DFT-PBEsol run on (10-11) Pt3Zn2 surface in R-3m, d_slab = 9.7 Å finished: E_surf = 1.88 J m⁻²
DFT-HSE06 run on (11-20) PdNi5 surface in P-6m2, d_slab = 5.1 Å (remark: doubtful: it includes the strain energy of another functional's geometry) finished: E_surf = 1.44 J m⁻²
DFT (LDA) run on (010) In5PAs4 surface in Imm2, d_slab = 10.7 Å (remark: doubtful: it includes the strain energy of another functional's geometry) finished: E_surf = 0.66 J m⁻²
HISS+SOC run on (010) In2PSb surface in Cm, d_slab = 10.9 Å (remark: doubtful: it includes the strain energy of another functional's geometry) finished: E_surf = 0.55 J m⁻²
HSE12 run on (110) V5Mo4Rh surface in P4/mmm, d_slab = 4.3 Å (remark: doubtful: it includes the strain energy of another functional's geometry) finished: E_surf = 2.96 J m⁻²
DFT-PBEsol run on mitrofanovite Pt3Te4 in R-3m, (11-20) surface, 6.0 Å film finished: E_surf = 1.03 J m⁻²
DFT-PBEsol run on (100) LaCo2AsN surface in Cmcm, d_slab = 5.6 Å finished: E_surf = 1.66 J m⁻²
DFT-HSE06 run on (100) CsNaPo surface in P4/nmm, d_slab = 5.4 Å finished: E_surf = 0.20 J m⁻²
PET-OMAD-S (machine-learned potential) run on (11-20) CaZnPH surface in R-3m, d_slab = 6.0 Å finished: E_surf = 0.84 J m⁻²
BEEF-vdW run on (101) Ta3Mo surface in P4/nmm, d_slab = 9.4 Å (remark: doubtful: it includes the strain energy of another functional's geometry) finished: E_surf = 2.97 J m⁻²
DFT-r2SCAN run on (100) Sn2Te5 surface in C2/m, d_slab = 11.7 Å finished: E_surf = 0.08 J m⁻²
r2SCAN+SOC run on (100) ScRuPtSn surface in I-4m2, d_slab = 4.3 Å finished: E_surf = 1.49 J m⁻²